Calculations on Rb2LiScF6 (Fm-3m, cubic) with HSE06 yield a computed minimum direct energy gap of 9.387 eV. With r²SCAN, we obtain for KTaAs2 (I-42d, tetragonal) a computed minimum direct energy gap of 0.948 eV. With AK13, we obtain for ordered GaP0.6As0.4 (Cm, monoclinic) (at 3 GPa) a computed minimum direct energy gap of 2.486 eV. Experimentally, GaP0.6As0.4 (alloy, F-43m) has a smallest direct gap of 2.16 eV (polycrystal, 1e+17 carriers per cm³, 300 K, electroreflectance). Calculations on Ca3VO4 (P2/c, monoclinic) with HISS yield a computed minimum direct energy gap of 4.325 eV and a max. atomic spin moment ms of 2.477 Bohr magnetons. Calculations on Ba3Mg2As4 (C2/m) with r2SCAN0 yield a computed minimum direct energy gap of 1.114 eV. With r2SCAN+D3(BJ)-ATM+SOC, we obtain for NaMgAsO4 (I-4) (at 20 GPa) a computed minimum direct energy gap of 4.972 eV. With HSE06, we obtain for Cd4SnGeO8 (C2/m, monoclinic) a computed minimum direct energy gap of 1.879 eV. With HSE06, we obtain for LiSrAs (P6_3/mmc, hexagonal) a computed minimum direct energy gap of 1.939 eV and a median ħω of optical transitions of 4.415 eV. With PBE0-1/3, we obtain for MgBe2As2 (P-3m1, trigonal) a computed minimum direct energy gap of 4.343 eV. With WC, we obtain for Ba3OS2 (P-3m1, trigonal) a computed minimum direct energy gap of 2.086 eV. Calculations on Sc2MgO4 (R3m, rhombohedral) with HSE06 yield a computed minimum direct energy gap of 5.049 eV. Calculations on B1 barium oxide (at 1 GPa) with HSE06 yield a computed minimum direct energy gap of 3.234 eV. Measurements on BaO (NaCl type, Fm-3m) at ambient pressure find a smallest direct gap of 3.98 eV (single crystal, 2 K, direct gap at X point).